Calculated properties

crystal, functional, remark, conduction band offset of the top layer with respect to the bottom layer [eV]
BiI3/In2Se3-down van der Waals heterostructure, r2SCAN+rVV10 with HSE06 band edges, -, -0.651
Mo0.5W0.5S2/HfS2 van der Waals heterostructure, r2SCAN+rVV10 with HSE06 band edges, -, 0.842
WSeS/HfSSe van der Waals heterostructure, r2SCAN+rVV10 with HSE06 band edges, -, 0.784
MoSi2N4/WSTe van der Waals heterostructure, r2SCAN+rVV10 with HSE06 band edges, -, -0.678
SnSe2/CdI2 van der Waals heterostructure, r2SCAN+rVV10 with HSE06 band edges, -, -1.486
PtSSe/ZrSeS van der Waals heterostructure, r2SCAN+rVV10 with HSE06 band edges, -, 0.928
MoSeTe on MoTeS, r2SCAN+rVV10 with HSE06 band edges, "unreliable, as it has next to no gap", 1.194
ZrNCl/SbI3 van der Waals heterostructure, r2SCAN+rVV10 with HSE06 band edges, -, -0.490
HfSeS/MoTe2 van der Waals heterostructure, r2SCAN+rVV10 with HSE06 band edges, -, -0.936
Cu2WS4 on HfNBr, r2SCAN+rVV10 with HSE06 band edges, -, 0.134
WSeTe/Mo0.25W0.75S2 van der Waals heterostructure, r2SCAN+rVV10 with HSE06 band edges, -, 0.700
GeH/PtTeSe van der Waals heterostructure, r2SCAN+rVV10 with HSE06 band edges, -, 1.348
PtSeS/Mo0.75W0.25Te2 van der Waals heterostructure, r2SCAN+rVV10 with HSE06 band edges, -, -0.785
WSeS/GaSe van der Waals heterostructure, r2SCAN+rVV10 with HSE06 band edges, -, -0.635
Mo0.5W0.5Se2 on MgAl2Se4, r2SCAN+rVV10 with HSE06 band edges, -, -0.376
phosphorene/CdPSe3 van der Waals heterostructure, r2SCAN+rVV10 with HSE06 band edges, -, 0.013